Task: estimate the binary-encounter-Bethe (BEB) theory on Hartree-Fock orbitals with an ωB97M-V threshold result for gaseous SO2F2 (name: sulfuryl fluoride) (remark: not checked against measurements).
Answer: electron-impact ionization rate coefficient (Maxwellian electrons, kT = 2 eV) 1.3e-17 m³/s, electron-impact ionization rate coefficient (Maxwellian electrons, kT = 3 eV) 2.2e-16 m³/s, electron-impact ionization rate coefficient (Maxwellian electrons, kT = 5 eV) 2.6e-15 m³/s and electron-impact ionization rate coefficient (Maxwellian electrons, kT = 10 eV) 2.3e-14 m³/s

Q: What does binary-encounter-Bethe (BEB) theory on Hartree-Fock orbitals with an ωB97M-V threshold give for gaseous AlMe2(NHtBu) (name: (tert-butylamido)dimethylaluminium) (remark: not checked against measurements)?
A: The electron-impact ionization rate coefficient (Maxwellian electrons, kT = 2 eV) is 5e-16 m³/s, the electron-impact ionization rate coefficient (Maxwellian electrons, kT = 3 eV) is 4e-15 m³/s, the electron-impact ionization rate coefficient (Maxwellian electrons, kT = 5 eV) is 2.7e-14 m³/s and the electron-impact ionization rate coefficient (Maxwellian electrons, kT = 10 eV) is 1.5e-13 m³/s.

Task: estimate the binary-encounter-Bethe (BEB) theory on Hartree-Fock orbitals with an ωB97M-V threshold result for gaseous HfH3 (name: hafnium trihydride) (remark: not checked against measurements; Hartree-Fock's electronic state may differ from DFT's).
Answer: electron-impact ionization rate coefficient (Maxwellian electrons, kT = 2 eV) 4.7e-16 m³/s, electron-impact ionization rate coefficient (Maxwellian electrons, kT = 3 eV) 2.9e-15 m³/s, electron-impact ionization rate coefficient (Maxwellian electrons, kT = 5 eV) 1.5e-14 m³/s and electron-impact ionization rate coefficient (Maxwellian electrons, kT = 10 eV) 6.3e-14 m³/s

Task: estimate the binary-encounter-Bethe (BEB) theory on Hartree-Fock orbitals with an ωB97M-V threshold result for gaseous GeH2(iBu) (name: dihydrido(isobutyl)germanium) (remark: not checked against measurements).
Answer: electron-impact ionization rate coefficient (Maxwellian electrons, kT = 2 eV) 5.5e-16 m³/s, electron-impact ionization rate coefficient (Maxwellian electrons, kT = 3 eV) 3.6e-15 m³/s, electron-impact ionization rate coefficient (Maxwellian electrons, kT = 5 eV) 2.1e-14 m³/s and electron-impact ionization rate coefficient (Maxwellian electrons, kT = 10 eV) 1.1e-13 m³/s

Task: estimate the binary-encounter-Bethe (BEB) theory on Hartree-Fock orbitals with an ωB97M-V threshold result for gaseous Ni(MeCp)F (name: fluoro(methylcyclopentadienyl)nickel) (remark: not checked against measurements; its ionization threshold is unsure; Hartree-Fock's electronic state may differ from DFT's).
Answer: electron-impact ionization rate coefficient (Maxwellian electrons, kT = 2 eV) 4e-16 m³/s, electron-impact ionization rate coefficient (Maxwellian electrons, kT = 3 eV) 2.9e-15 m³/s, electron-impact ionization rate coefficient (Maxwellian electrons, kT = 5 eV) 1.8e-14 m³/s and electron-impact ionization rate coefficient (Maxwellian electrons, kT = 10 eV) 9.4e-14 m³/s

Task: estimate the binary-encounter-Bethe (BEB) theory on Hartree-Fock orbitals with an ωB97M-V threshold result for gaseous HCO (name: formyl radical) (remark: not checked against measurements).
Answer: electron-impact ionization rate coefficient (Maxwellian electrons, kT = 2 eV) 6.9e-17 m³/s, electron-impact ionization rate coefficient (Maxwellian electrons, kT = 3 eV) 5.1e-16 m³/s, electron-impact ionization rate coefficient (Maxwellian electrons, kT = 5 eV) 3.3e-15 m³/s and electron-impact ionization rate coefficient (Maxwellian electrons, kT = 10 eV) 1.9e-14 m³/s

Task: estimate the binary-encounter-Bethe (BEB) theory on Hartree-Fock orbitals with an ωB97M-V threshold result for gaseous Ge(tBu)Cl3 (name: (tert-butyl)trichlorogermane) (remark: not checked against measurements).
Answer: electron-impact ionization rate coefficient (Maxwellian electrons, kT = 2 eV) 2.8e-16 m³/s, electron-impact ionization rate coefficient (Maxwellian electrons, kT = 3 eV) 2.9e-15 m³/s, electron-impact ionization rate coefficient (Maxwellian electrons, kT = 5 eV) 2.3e-14 m³/s and electron-impact ionization rate coefficient (Maxwellian electrons, kT = 10 eV) 1.4e-13 m³/s

Q: What does binary-encounter-Bethe (BEB) theory on Hartree-Fock orbitals with an ωB97M-V threshold give for gaseous MgCpH (name: (cyclopentadienyl)hydridomagnesium) (remark: not checked against measurements)?
A: The electron-impact ionization rate coefficient (Maxwellian electrons, kT = 2 eV) is 6.7e-16 m³/s, the electron-impact ionization rate coefficient (Maxwellian electrons, kT = 3 eV) is 4.4e-15 m³/s, the electron-impact ionization rate coefficient (Maxwellian electrons, kT = 5 eV) is 2.4e-14 m³/s and the electron-impact ionization rate coefficient (Maxwellian electrons, kT = 10 eV) is 1.1e-13 m³/s.

Q: What does binary-encounter-Bethe (BEB) theory on Hartree-Fock orbitals with an ωB97M-V threshold give for gaseous POCl3 (name: phosphoryl chloride) (remark: not checked against measurements)?
A: The electron-impact ionization rate coefficient (Maxwellian electrons, kT = 2 eV) is 1.2e-16 m³/s, the electron-impact ionization rate coefficient (Maxwellian electrons, kT = 3 eV) is 1.4e-15 m³/s, the electron-impact ionization rate coefficient (Maxwellian electrons, kT = 5 eV) is 1.2e-14 m³/s and the electron-impact ionization rate coefficient (Maxwellian electrons, kT = 10 eV) is 7.2e-14 m³/s.

Task: estimate the binary-encounter-Bethe (BEB) theory on Hartree-Fock orbitals with an ωB97M-V threshold result for gaseous GaH(NEtMe) (name: (ethylmethylamido)hydridogallium) (remark: not checked against measurements).
Answer: electron-impact ionization rate coefficient (Maxwellian electrons, kT = 2 eV) 6.2e-16 m³/s, electron-impact ionization rate coefficient (Maxwellian electrons, kT = 3 eV) 3.8e-15 m³/s, electron-impact ionization rate coefficient (Maxwellian electrons, kT = 5 eV) 2.1e-14 m³/s and electron-impact ionization rate coefficient (Maxwellian electrons, kT = 10 eV) 9.9e-14 m³/s

Task: estimate the binary-encounter-Bethe (BEB) theory on Hartree-Fock orbitals with an ωB97M-V threshold result for gaseous WO2F2 (name: difluorodioxotungsten) (remark: not checked against measurements; Hartree-Fock's electronic state may differ from DFT's).
Answer: electron-impact ionization rate coefficient (Maxwellian electrons, kT = 2 eV) 3e-17 m³/s, electron-impact ionization rate coefficient (Maxwellian electrons, kT = 3 eV) 4.1e-16 m³/s, electron-impact ionization rate coefficient (Maxwellian electrons, kT = 5 eV) 4.2e-15 m³/s and electron-impact ionization rate coefficient (Maxwellian electrons, kT = 10 eV) 3.2e-14 m³/s

Q: What does binary-encounter-Bethe (BEB) theory on Hartree-Fock orbitals with an ωB97M-V threshold give for gaseous MoCpCl (name: chloro(cyclopentadienyl)molybdenum) (remark: not checked against measurements; Hartree-Fock's electronic state may differ from DFT's)?
A: The electron-impact ionization rate coefficient (Maxwellian electrons, kT = 2 eV) is 9.4e-16 m³/s, the electron-impact ionization rate coefficient (Maxwellian electrons, kT = 3 eV) is 5.8e-15 m³/s, the electron-impact ionization rate coefficient (Maxwellian electrons, kT = 5 eV) is 3.1e-14 m³/s and the electron-impact ionization rate coefficient (Maxwellian electrons, kT = 10 eV) is 1.4e-13 m³/s.

Q: What does binary-encounter-Bethe (BEB) theory on Hartree-Fock orbitals with an ωB97M-V threshold give for gaseous (SiF3)2O (name: hexafluorodisiloxane) (remark: not checked against measurements)?
A: The electron-impact ionization rate coefficient (Maxwellian electrons, kT = 2 eV) is 9e-18 m³/s, the electron-impact ionization rate coefficient (Maxwellian electrons, kT = 3 eV) is 2e-16 m³/s, the electron-impact ionization rate coefficient (Maxwellian electrons, kT = 5 eV) is 3.2e-15 m³/s and the electron-impact ionization rate coefficient (Maxwellian electrons, kT = 10 eV) is 3.3e-14 m³/s.

Task: estimate the binary-encounter-Bethe (BEB) theory on Hartree-Fock orbitals with an ωB97M-V threshold result for gaseous YF3 (name: yttrium trifluoride) (remark: not checked against measurements; Hartree-Fock's electronic state may differ from DFT's).
Answer: electron-impact ionization rate coefficient (Maxwellian electrons, kT = 2 eV) 2.3e-17 m³/s, electron-impact ionization rate coefficient (Maxwellian electrons, kT = 3 eV) 3.5e-16 m³/s, electron-impact ionization rate coefficient (Maxwellian electrons, kT = 5 eV) 3.7e-15 m³/s and electron-impact ionization rate coefficient (Maxwellian electrons, kT = 10 eV) 2.8e-14 m³/s

Task: estimate the binary-encounter-Bethe (BEB) theory on Hartree-Fock orbitals with an ωB97M-V threshold result for gaseous SiO2 (name: silicon dioxide) (remark: not checked against measurements).
Answer: electron-impact ionization rate coefficient (Maxwellian electrons, kT = 2 eV) 3.9e-17 m³/s, electron-impact ionization rate coefficient (Maxwellian electrons, kT = 3 eV) 5e-16 m³/s, electron-impact ionization rate coefficient (Maxwellian electrons, kT = 5 eV) 4.5e-15 m³/s and electron-impact ionization rate coefficient (Maxwellian electrons, kT = 10 eV) 2.9e-14 m³/s

Q: What does binary-encounter-Bethe (BEB) theory on Hartree-Fock orbitals with an ωB97M-V threshold give for gaseous YH(NHMe)2 (name: hydridobis(methylamido)yttrium) (remark: not checked against measurements; Hartree-Fock's electronic state may differ from DFT's)?
A: The electron-impact ionization rate coefficient (Maxwellian electrons, kT = 2 eV) is 7.7e-16 m³/s, the electron-impact ionization rate coefficient (Maxwellian electrons, kT = 3 eV) is 5e-15 m³/s, the electron-impact ionization rate coefficient (Maxwellian electrons, kT = 5 eV) is 2.7e-14 m³/s and the electron-impact ionization rate coefficient (Maxwellian electrons, kT = 10 eV) is 1.2e-13 m³/s.

Task: estimate the binary-encounter-Bethe (BEB) theory on Hartree-Fock orbitals with an ωB97M-V threshold result for gaseous WI3 (name: tungsten triiodide) (remark: not checked against measurements; Hartree-Fock's electronic state may differ from DFT's).
Answer: electron-impact ionization rate coefficient (Maxwellian electrons, kT = 2 eV) 1.2e-15 m³/s, electron-impact ionization rate coefficient (Maxwellian electrons, kT = 3 eV) 7.7e-15 m³/s, electron-impact ionization rate coefficient (Maxwellian electrons, kT = 5 eV) 4.2e-14 m³/s and electron-impact ionization rate coefficient (Maxwellian electrons, kT = 10 eV) 1.8e-13 m³/s

Q: What does binary-encounter-Bethe (BEB) theory on Hartree-Fock orbitals with an ωB97M-V threshold give for gaseous TiMe3 (name: trimethyltitanium) (remark: not checked against measurements; Hartree-Fock's electronic state may differ from DFT's)?
A: The electron-impact ionization rate coefficient (Maxwellian electrons, kT = 2 eV) is 5.2e-16 m³/s, the electron-impact ionization rate coefficient (Maxwellian electrons, kT = 3 eV) is 3.5e-15 m³/s, the electron-impact ionization rate coefficient (Maxwellian electrons, kT = 5 eV) is 2e-14 m³/s and the electron-impact ionization rate coefficient (Maxwellian electrons, kT = 10 eV) is 9.9e-14 m³/s.

Q: What does binary-encounter-Bethe (BEB) theory on Hartree-Fock orbitals with an ωB97M-V threshold give for gaseous SnCl(NH2) (name: amidochlorotin) (remark: not checked against measurements)?
A: The electron-impact ionization rate coefficient (Maxwellian electrons, kT = 2 eV) is 3.4e-16 m³/s, the electron-impact ionization rate coefficient (Maxwellian electrons, kT = 3 eV) is 2.7e-15 m³/s, the electron-impact ionization rate coefficient (Maxwellian electrons, kT = 5 eV) is 1.6e-14 m³/s and the electron-impact ionization rate coefficient (Maxwellian electrons, kT = 10 eV) is 7.8e-14 m³/s.

Task: estimate the binary-encounter-Bethe (BEB) theory on Hartree-Fock orbitals with an ωB97M-V threshold result for gaseous Ru(CO)4(PF3) (name: tetracarbonyl(trifluorophosphine)ruthenium) (remark: not checked against measurements; Hartree-Fock's electronic state may differ from DFT's).
Answer: electron-impact ionization rate coefficient (Maxwellian electrons, kT = 2 eV) 3.8e-16 m³/s, electron-impact ionization rate coefficient (Maxwellian electrons, kT = 3 eV) 2.6e-15 m³/s, electron-impact ionization rate coefficient (Maxwellian electrons, kT = 5 eV) 1.7e-14 m³/s and electron-impact ionization rate coefficient (Maxwellian electrons, kT = 10 eV) 9.7e-14 m³/s

Q: What does binary-encounter-Bethe (BEB) theory on Hartree-Fock orbitals with an ωB97M-V threshold give for gaseous LuH (name: lutetium monohydride) (remark: not checked against measurements; Hartree-Fock's electronic state may differ from DFT's)?
A: The electron-impact ionization rate coefficient (Maxwellian electrons, kT = 2 eV) is 1.5e-15 m³/s, the electron-impact ionization rate coefficient (Maxwellian electrons, kT = 3 eV) is 6.3e-15 m³/s, the electron-impact ionization rate coefficient (Maxwellian electrons, kT = 5 eV) is 2.3e-14 m³/s and the electron-impact ionization rate coefficient (Maxwellian electrons, kT = 10 eV) is 7.2e-14 m³/s.

Task: estimate the binary-encounter-Bethe (BEB) theory on Hartree-Fock orbitals with an ωB97M-V threshold result for gaseous Zn(OH)2 (name: dihydroxozinc) (remark: not checked against measurements).
Answer: electron-impact ionization rate coefficient (Maxwellian electrons, kT = 2 eV) 8.6e-17 m³/s, electron-impact ionization rate coefficient (Maxwellian electrons, kT = 3 eV) 8.5e-16 m³/s, electron-impact ionization rate coefficient (Maxwellian electrons, kT = 5 eV) 6.3e-15 m³/s and electron-impact ionization rate coefficient (Maxwellian electrons, kT = 10 eV) 3.6e-14 m³/s

Q: What does binary-encounter-Bethe (BEB) theory on Hartree-Fock orbitals with an ωB97M-V threshold give for gaseous PFBr (name: bromofluorophosphorus) (remark: not checked against measurements)?
A: The electron-impact ionization rate coefficient (Maxwellian electrons, kT = 2 eV) is 2.7e-16 m³/s, the electron-impact ionization rate coefficient (Maxwellian electrons, kT = 3 eV) is 2e-15 m³/s, the electron-impact ionization rate coefficient (Maxwellian electrons, kT = 5 eV) is 1.2e-14 m³/s and the electron-impact ionization rate coefficient (Maxwellian electrons, kT = 10 eV) is 5.7e-14 m³/s.

Task: estimate the binary-encounter-Bethe (BEB) theory on Hartree-Fock orbitals with an ωB97M-V threshold result for gaseous Si(NC4H8) (name: (pyrrolidino)silicon) (remark: not checked against measurements).
Answer: electron-impact ionization rate coefficient (Maxwellian electrons, kT = 2 eV) 1.6e-15 m³/s, electron-impact ionization rate coefficient (Maxwellian electrons, kT = 3 eV) 7.1e-15 m³/s, electron-impact ionization rate coefficient (Maxwellian electrons, kT = 5 eV) 3.1e-14 m³/s and electron-impact ionization rate coefficient (Maxwellian electrons, kT = 10 eV) 1.3e-13 m³/s